CaGeO3 garnet
functional: HSE06
calculated direct band gap: 4.65 eV

SiS2 (space group I-43m, cubic)
functional: HSE06
calculated direct band gap: 4.49 eV